Simulation summary

L12 TiPt3 (Pm-3m), +1% uniaxial strain along [001], other dimensions held by LDA (remark: doubtful) => density of states within about 0.2 eV of the Fermi level 0.488 states/eV per atom, mean Fermi velocity 2.323 10⁵ m/s
BiIn₂Ni₅ (No. 139) by HSE06 => density of states within about 0.2 eV of the Fermi level 0.351 states/eV per atom
TiSc₂N₃ (No. 164), cell parameters taken from Sc₂HfN₃ by r2SCAN => density of states within about 0.2 eV of the Fermi level 0.254 states/eV per atom
WTaC₂ (No. 44), cell parameters taken from TaWN₂ by r2SCAN => density of states within about 0.2 eV of the Fermi level 0.576 states/eV per atom, shear modulus (Hill average) 234.2 GPa, Young's modulus (Hill average) 590.9 GPa, Poisson's ratio (Hill average) 0.262, longitudinal speed of sound in a polycrystal 6.856 km/s, transverse speed of sound in a polycrystal 3.896 km/s
TiLaO₃ (No. 156), cell parameters taken from LaScO₃ by PBEsol => density of states within about 0.2 eV of the Fermi level 0.536 states/eV per atom, spin polarisation near the Fermi level 91.52 %, largest spin moment on one atom 0.846 μB; vs expt.: unstrained TiLaO3 (Pnma): ordered moment 0.45 μB (for Ti, 10 K, G-type antiferromagnet, powder neutron diffraction)
VSb₂S₆ (No. 146) by HSE06+D3(BJ) => density of states within about 0.2 eV of the Fermi level 0.291 states/eV per atom
FeSc₄Zr₂As₂ (No. 38) by r2SCAN => density of states within about 0.2 eV of the Fermi level 1.208 states/eV per atom
Sn₂Co₃Sb (No. 123) by PBEsol (remark: doubtful) => density of states within about 0.2 eV of the Fermi level 1.119 states/eV per atom
Co₄Cu (No. 87) by PBEsol (remark: doubtful) => density of states within about 0.2 eV of the Fermi level 0.925 states/eV per atom, spin polarisation near the Fermi level -64.60 %
RbSbV₂O₆ (No. 121) by WC => density of states within about 0.2 eV of the Fermi level 0.449 states/eV per atom, spin polarisation near the Fermi level 56.93 %, largest spin moment on one atom 0.741 μB
AlRh₃La₂ (No. 166) by WC => density of states within about 0.2 eV of the Fermi level 0.413 states/eV per atom
MgSnCd₃Se₅ (No. 160) by WC => density of states within about 0.2 eV of the Fermi level 0.084 states/eV per atom
CoLa₂ (No. 166) by vdW-DF-C09 => density of states within about 0.2 eV of the Fermi level 0.996 states/eV per atom, mean Fermi velocity 3.877 10⁵ m/s
AlCuNi₂ (No. 59), cell parameters taken from Ni₂CuSn by r2SCAN => density of states within about 0.2 eV of the Fermi level 0.467 states/eV per atom
Al₂CuNi (No. 67) by HSEsol+SOC => density of states within about 0.2 eV of the Fermi level 0.225 states/eV per atom
Si₂C₃ (No. 160), at 4 gigapascals by rev-vdW-DF2 => density of states within about 0.2 eV of the Fermi level 0.141 states/eV per atom
anti-NiAs-type NbN, under uniaxial strain of +1.5% in the [112̄0] direction by optB88-vdW => density of states within about 0.2 eV of the Fermi level 0.217 states/eV per atom, mean Fermi velocity 4.355 10⁵ m/s, energy relative to the unstrained cell 3.590 meV/atom, uniaxial stress, positive in tension 6.863 GPa
CdIn5Zn2 (I4/mmm) by r2SCAN (remark: doubtful) => density of states within about 0.2 eV of the Fermi level 0.437 states/eV per atom
Sr2N (R-3m) by LDA => density of states within about 0.2 eV of the Fermi level 0.335 states/eV per atom, mean Fermi velocity 4.516 10⁵ m/s
body-centered cubic La, at 2 gigapascals by TM => density of states within about 0.2 eV of the Fermi level 2.710 states/eV per atom, mean Fermi velocity 3.194 10⁵ m/s
Ir₂Co₃Si₅ (No. 123) by r2SCAN => density of states within about 0.2 eV of the Fermi level 0.309 states/eV per atom, spin polarisation near the Fermi level -12.50 %, largest spin moment on one atom 0.905 μB
GaAlMn₂ (No. 123) by HISS => density of states within about 0.2 eV of the Fermi level 0.288 states/eV per atom, spin polarisation near the Fermi level -9.09 %, largest spin moment on one atom 4.345 μB
In₃Cu₂Ni (No. 156), cell parameters taken from NiAg₂In₃ by v2-sregTM => density of states within about 0.2 eV of the Fermi level 0.461 states/eV per atom
LaNiAs2 (P4/nmm), +2% biaxial strain in the (001) plane, other dimensions held by SCAN+rVV10 => density of states within about 0.2 eV of the Fermi level 0.689 states/eV per atom
Sn₆Ag₂AuPd (No. 3), under uniaxial strain of -0.8% in the [100] direction by LDA => density of states within about 0.2 eV of the Fermi level 0.397 states/eV per atom
WSe₂ (No. 166) by r²SCAN+rVV10 => density of states within about 0.2 eV of the Fermi level 0.394 states/eV per atom
Rh₃Ru₅ (No. 229), cell parameters taken from Ru₅Co₃ by MS-B86bl => density of states within about 0.2 eV of the Fermi level 1.382 states/eV per atom, spin polarisation near the Fermi level -12.98 %, largest spin moment on one atom 1.045 μB
Nb8Si (I4/mmm) by mBEEF => density of states within about 0.2 eV of the Fermi level 0.900 states/eV per atom
AgW (No. 221), at 3 gigapascals by PBEsol+SOC => density of states within about 0.2 eV of the Fermi level 1.203 states/eV per atom, mean Fermi velocity 3.502 10⁵ m/s
Sn₂AgNi (No. 11), under uniaxial strain of -4.5% in the [010] direction by BLYP => density of states within about 0.2 eV of the Fermi level 0.373 states/eV per atom
1T-NbTe₂, under uniaxial strain of -0.8% in the [112̄0] direction by optB88-vdW => density of states within about 0.2 eV of the Fermi level 0.703 states/eV per atom, mean Fermi velocity 4.042 10⁵ m/s, energy relative to the unstrained cell 0.474 meV/atom, uniaxial stress, positive in tension -0.679 GPa
IrCuZnGa (I-4m2), -1.2% biaxial strain in the (001) plane by PBEsol => density of states within about 0.2 eV of the Fermi level 0.314 states/eV per atom, mean Fermi velocity 6.925 10⁵ m/s, energy relative to the unstrained cell 2.092 meV/atom, mean in-plane stress, positive in tension -2.338 GPa